Calculated properties

compound, symmetry, case, theory, remark, result, experimental value
FrScSe2(11-20) surface, "P63/mmc, hexagonal", thickness t = 4.0 Å, vdW-DF2, -, ionization potential 4.97 eV, -
WAlO4(010) surface, "P21/c, monoclinic", thickness t = 9.0 Å, r2SCAN, -, density of states within about 0.2 eV of the Fermi level 0.399 states/eV per atom, -
Cs2AuBr7, I4/mmm, "(100) surface, 15.9 Å film", r2SCAN, -, ionization potential 6.56 eV, -
RaO, -, "slab cut parallel to the (11-20) plane, thickness ≈ 12 Å, Ba substituted for the outermost Ra", HSEsol+SOC, -, calculated band gap 2.10 eV, -
ScNbPd14, "P4/mmm, tetragonal", "neutral V_{Pd} center (site 4 of 5), 32-site supercell, all Δμ = 0 relative to the elemental phases", OFR2, doubtful: it includes the strain energy of another functional's geometry, formation energy 1.67 eV, -
Hf2SSe3, "P2/m, monoclinic", -, LDA, doubtful: it includes the strain energy of another functional's geometry, formation energy -1.41 eV/atom, -
Y2O2BrI, "P4mm, tetragonal", -, LDA (VWN), -, electron effective mass 0.48 m_e, -
ScTaO4(100) surface, "Pmn21, orthorhombic", thickness t = 7.8 Å, rMS-RPBEl, -, ionization potential 7.28 eV, -
Fe6CoSi, P4/mmm, "Sb substituting for Si, 1 in 4", r2SCAN, -, density of states within about 0.4 eV of the Fermi level 0.541 states/eV per atom; spin polarisation near the Fermi level -38.49 %; net spin moment of the cell 68.86 μB; largest spin moment on one atom 2.717 μB, -
trigonal Li2ZrF6(10-11) surface, -, thickness t = 9.5 Å, HSE06, -, mean distance to the nearest neighbour 1.921 Å; distance between the film's outermost nuclei 9.989 Å; shortest distance between two atoms 1.828 Å, -
FrTl3I4, "Cmmm, orthorhombic", "neutral Tl_{I} center (next to 1 Fr and 5 Tl), supercell size: 32 atoms", HSE12, -, calculated widest gap near the Fermi level 1.784 eV; calculated gap between filled and empty levels 0.810 eV; net spin moment of the cell 2 μB; largest spin moment on one atom 0.543 μB, -
SnO2, P6222, -, SG4, -, calculated band gap 2.00 eV, "SnO2 (tetragonal, P42/mnm): band gap = 3.6 eV"